Calculated properties

| crystal | symmetry | case | functional | remark | result |
|---|---|---|---|---|---|
| HfO2 (hafnia) | Pca2_1, #29 | oxygen-site nitrogen, on the O site with 3 Hf neighbours at a mean 2.10 Å, net spin 1 μB at charge +4 and 0 μB at charge +3 | HSE06 | it has rearranged away from the named sites; one charge is never the lowest (negative U); such barriers missed their lab check, and real ones can be far lower | classical hole capture barrier at charge +3 from the configuration coordinate diagram 0.04 eV; Marcus-theory energy barrier to hole capture, initial charge +3 0.04 eV |
| zinc-blende gallium arsenide | F-43m, #216 | interstitial iron, net spin 4 μB at charge +2 and 3 μB at charge +1, in a metastable form at charge +2 | DD-r²SCAN | one charge would lose its carrier to a band; such barriers missed their lab check, and real ones can be far lower | classical hole capture barrier at charge +1 from the configuration coordinate diagram 0.07 eV; Marcus-theory energy barrier to hole capture, initial charge +1 0.07 eV |
| α-germanium | - | defect pair of a substitutional aluminum impurity and a substitutional indium impurity, net spin 0 μB at charge 0 and 1 μB at charge -1 | HISS | the pair isn't bound at some charges; from an extrapolated curve; such barriers missed their lab check, and real ones can be far lower | ΔEb for electron capture, q = 0 (classical, from potential energy curves along the configuration coordinate) 0.28 eV; classical hole capture barrier at charge -1 from the configuration coordinate diagram 0.01 eV |
| BN (boron nitride) | F-43m, #216 | boron-site carbon, net spin 0 μB at charge +1 and 1 μB at charge 0 | r2SCAN | one charge is never the lowest (negative U); such barriers missed their lab check, and real ones can be far lower | classical hole capture barrier at charge 0 from the configuration coordinate diagram 2.36 eV |
| zincite (zinc oxide) | - | defect pair of oxygen-site fluorine and interstitial hydrogen, net spin 1 μB at charge +1 and 0 μB at charge 0 | HISS | one charge is never the lowest (negative U); the pair isn't bound at some charges; one vibration describes it poorly; such barriers missed their lab check, and real ones can be far lower | ΔEb for electron capture, q = +1 (classical, from potential energy curves along the configuration coordinate) 0.01 eV; Marcus barrier for conduction-band electron capture by the +1 charge state 0.01 eV; Marcus-theory energy barrier to hole capture, initial charge 0 0.00 eV |
| 3C-silicon carbide | - | silicon-site gold, net spin 2 μB at charge +1 and 3 μB at charge 0 | r2SCAN | such barriers missed their lab check, and real ones can be far lower | ΔEb for electron capture, q = +1 (classical, from potential energy curves along the configuration coordinate) 1.28 eV; Marcus barrier for conduction-band electron capture by the +1 charge state 1.85 eV; Marcus-theory energy barrier to hole capture, initial charge 0 0.03 eV |
| beta-silicon nitride | - | defect pair of silicon-site germanium and silicon-site germanium, net spin 1 μB at charge -1 and 0 μB at charge -2, in a metastable form at charge -2 | DD-r²SCAN | one charge is never the lowest (negative U); such barriers missed their lab check, and real ones can be far lower | ΔEb for electron capture, q = -1 (classical, from potential energy curves along the configuration coordinate) 0.02 eV; Marcus barrier for conduction-band electron capture by the -1 charge state 0.03 eV |
| monoclinic gallium(III) oxide | - | gallium-site gold, on the Ga site with 6 O neighbours at a mean 2.00 Å, net spin 0 μB at charge +2 and 1 μB at charge +1 | DD-r²SCAN | the host also self-traps holes; such barriers missed their lab check, and real ones can be far lower | classical hole capture barrier at charge +1 from the configuration coordinate diagram 0.06 eV; Marcus-theory energy barrier to hole capture, initial charge +1 0.05 eV |
| hexagonal gallium nitride | - | defect pair of gallium-site iron and a gallium vacancy, net spin 5 μB at charge -1 and 6 μB at charge -2 | r2SCAN | may be a broken-symmetry spin state; the spin is unsure; a lower electronic state was found; the carrier's state changes on the way, so the curve is extrapolated; such barriers missed their lab check, and real ones can be far lower | ΔEb for electron capture, q = -1 (classical, from potential energy curves along the configuration coordinate) 0.09 eV; Marcus barrier for conduction-band electron capture by the -1 charge state 0.12 eV |
| monoclinic ZrO2 | P21/c | Zn on Zr's site, net spin 1 μB at charge -1 and 0 μB at charge -2 | DD-r²SCAN | one charge is never the lowest (negative U); the carrier changes its orbital on the way; the host also self-traps holes; from an extrapolated curve; such barriers missed their lab check, and real ones can be far lower | classical hole capture barrier at charge -2 from the configuration coordinate diagram 0.02 eV |
| InGaZnO4 (IGZO) | P2/m, #10 | defect pair of indium-site tungsten and a gallium vacancy, with its cations ordered, on the In site with 6 O neighbours at a mean 2.19 Å, net spin 1 μB at charge +1 and 0 μB at charge 0, in a metastable form at charge +1 | DD-r²SCAN | the same atoms are lower as another defect; from an extrapolated curve; such barriers missed their lab check, and real ones can be far lower | classical hole capture barrier at charge 0 from the configuration coordinate diagram 0.13 eV |
| sinoite (disilicon dinitride oxide) | - | oxygen-site fluorine, net spin 1 μB at charge 0 and 0 μB at charge -1, in a metastable form at charge 0 | r2SCAN | one charge is never the lowest (negative U); it has rearranged away from the named sites; one vibration describes it poorly; from an extrapolated curve; such barriers missed their lab check, and real ones can be far lower | classical hole capture barrier at charge -1 from the configuration coordinate diagram 0.10 eV |
| alpha-quartz germania | - | interstitial hydrogen, net spin 1 μB at charge 0 and 0 μB at charge -1 | HSE06 | one charge is never the lowest (negative U); one vibration describes it poorly; from an extrapolated curve; such barriers missed their lab check, and real ones can be far lower | classical hole capture barrier at charge -1 from the configuration coordinate diagram 1.09 eV |
| θ-aluminum oxide | - | oxygen-site nitrogen, on the O site with 3 Al neighbours at a mean 1.83 Å, net spin 1 μB at charge +2 and 0 μB at charge +1, in a metastable form at charge +1 | HSE06 | such barriers missed their lab check, and real ones can be far lower | ΔEb for electron capture, q = +2 (classical, from potential energy curves along the configuration coordinate) 2.22 eV; Marcus barrier for conduction-band electron capture by the +2 charge state 1.18 eV; classical hole capture barrier at charge +1 from the configuration coordinate diagram 0.02 eV; Marcus-theory energy barrier to hole capture, initial charge +1 0.01 eV |
| diamond cubic silicon | Fd-3m, #227 | defect pair of a substitutional selenium impurity and interstitial fluorine, net spin 0 μB at charge +1 and 1 μB at charge 0 | HISS | it has rearranged away from the named sites; such barriers missed their lab check, and real ones can be far lower | ΔEb for electron capture, q = +1 (classical, from potential energy curves along the configuration coordinate) 0.03 eV; Marcus barrier for conduction-band electron capture by the +1 charge state 0.02 eV |
| zinc-blende gallium phosphide | - | phosphorus-on-gallium antisite defect, net spin 1 μB at charge +1 and 0 μB at charge 0 | HISS | the carrier changes its orbital on the way; one vibration describes it poorly; from an extrapolated curve; such barriers missed their lab check, and real ones can be far lower | classical hole capture barrier at charge 0 from the configuration coordinate diagram 0.00 eV |